Computed values

| Formula | Space group | Case | Method | Remark | ΔE_f [eV/atom] | experimental value |
|---|---|---|---|---|---|---|
| Nb3TiB4 | Pmm2 | - | r²SCAN+D3(BJ)-ATM | doubtful: it includes the strain energy of another functional's geometry | -0.88 | - |
| NiAu3Ta | C2/c | - | DFT-PBEsol | - | -0.08 | - |
| SeS2 | R-3m | - | rev-vdW-DF2 | - | 0.14 | - |
| PbAg8 | I4/mmm | - | r²SCAN+rVV10 | - | 0.04 | - |
| Ni3Co3WTa | Amm2 | - | optB88-vdW | doubtful: it includes the strain energy of another functional's geometry | -0.21 | - |
| YNbN2 | P-6m2 | - | DFT-r2SCAN | - | -1.54 | - |
| PtPdMo | Cmmm | - | DFT-HSE06 | - | -0.24 | - |
| VLiNaF6 | P312 | - | DFT (LDA) | - | -3.31 | - |
| Sc2Ge2Te7 | C2/m | - | DFT-PBEsol | - | -0.34 | - |
| Pd2Te3 | R-3 | - | PET-OMAD-S (machine-learned potential) | - | -0.33 | - |
| Sn2MgPbSe4 | Cmmm | - | WC | - | -0.65 | - |
| Mn4Y3Ge4 | Immm | - | vdW-DF2 | doubtful: it includes the strain energy of another functional's geometry | -0.34 | - |
| NiAgPd2Al2 | P3m1 | - | DFT-HSE06 | - | -0.64 | - |
| ZnPt4Ta2Mg | R-3m | - | MS-PBEl | doubtful: it includes the strain energy of another functional's geometry | -0.57 | - |
| GaPd6W | P4/mmm | - | MACE-MPA-0 (machine-learned potential) | - | -0.28 | - |
| UGe2 | Cmmm | - | DFT-PBEsol | - | -0.24 | formation enthalpy -20.9 kcal/mol (298 K) |
| Pd2NiLa3Mg3 | P-62m | - | BLYP | doubtful: it includes the strain energy of another functional's geometry | -0.62 | - |
| cotunnite-type SnCl2 | Pnma | started as Pnma | r²SCAN+rVV10 | - | -1.20 | formation enthalpy -333 kJ/mol (298 K) |
| Nb2FeCo2 | Immm | - | SevenNet-l3i5 (machine-learned potential) | - | -0.10 | - |
| CoRu7Mo2 | P3m1 | - | DFT (LDA) | doubtful: it includes the strain energy of another functional's geometry | 0.08 | - |
| Hf2CN4 | P-3m1 | - | DFT-PBEsol | - | -1.26 | - |
| Al12MoNb2 | Cm | - | DFT-PBEsol | - | -0.21 | - |
| Mg2CaP2 | I4/mmm | - | DFT-HSE06 | - | -0.83 | - |
| Y2Co2CAl2 | C2/m | - | PET-OMat-S (machine-learned potential) | - | -0.49 | - |